compound	system	functional	result
gas-phase protolysis Cu(iPr-amd) + CH3CH(CH3)OH → Cu(CH3CH(CH3)O) + HiPr-amd	HiPr-amd: N,N'-diisopropylacetamidine, iPr-amd: N,N'-diisopropylacetamidinate	ωB97X-D3(BJ)	Cu-N distance (reacting bond in the first reactant) 2.02 Å; Cu-N Mayer bond order (reacting bond in the first reactant) 0.97; Hirshfeld charge on the Cu in the first reactant 0.36 e; H-O distance (reacting bond in the second reactant) 0.96 Å; H-O Mayer bond order (reacting bond in the second reactant) 0.98
reactant complex of the gas-phase silylation Cu(iPr-amd) + SiH2Cl2 → Cu(SiHCl2) + HiPr-amd	singlet; HiPr-amd: N,N'-diisopropylacetamidine, iPr-amd: N,N'-diisopropylacetamidinate	ωB97X-D3(BJ)	Cu-N distance (bond that the reaction breaks) 1.97 Å; Cu-N Mayer bond order (bond that the reaction breaks) 1.06; H-Si distance (bond that the reaction breaks) 1.63 Å; H-Si Mayer bond order (bond that the reaction breaks) 0.47; Cu-Si distance (bond that the reaction forms) 2.29 Å; Cu-Si Mayer bond order (bond that the reaction forms) 0.61
intermediate of the gas-phase ligand exchange Cu(iPr-amd) + Al(N(CH3)2)3 → Cu(N(CH3)2) + Al(N(CH3)2)2(iPr-amd)	singlet, with both the old and the new bonds; iPr-amd: N,N'-diisopropylacetamidinate	ωB97X-D3(BJ)	Cu-N distance (bond that the reaction breaks) 1.99 Å; Cu-N Mayer bond order (bond that the reaction breaks) 0.51; Al-N distance (bond that the reaction breaks) 1.90 Å; Al-N Mayer bond order (bond that the reaction breaks) 0.71; Cu-N distance (bond that the reaction forms) 2.11 Å; Cu-N Mayer bond order (bond that the reaction forms) 0.40
the gas-phase ligand exchange Cu(iPr-amd) + SiH2I2 → CuI + SiH2IN(C(CH3)(NCH(CH3)2))(CH(CH3)2)	iPr-amd: N,N'-diisopropylacetamidinate	ωB97X-D3(BJ)	Cu-N distance (reacting bond in the first reactant) 2.02 Å; Cu-N Mayer bond order (reacting bond in the first reactant) 0.97; Hirshfeld charge on the Cu in the first reactant 0.36 e; Si-I distance (reacting bond in the second reactant) 2.41 Å; Si-I Mayer bond order (reacting bond in the second reactant) 1.18; Hirshfeld charge on the Si in the second reactant 0.24 e
gas-phase ligand transfer Cu(iPr-amd) + AlI3 → CuI + Al(iPr-amd)I2	iPr-amd: N,N'-diisopropylacetamidinate	ωB97X-D3(BJ)	Cu-N distance (reacting bond in the first reactant) 2.02 Å; Cu-N Mayer bond order (reacting bond in the first reactant) 0.97; Hirshfeld charge on the Cu in the first reactant 0.36 e; Al-I distance (reacting bond in the second reactant) 2.43 Å; Al-I Mayer bond order (reacting bond in the second reactant) 1.29; Hirshfeld charge on the Al in the second reactant 0.35 e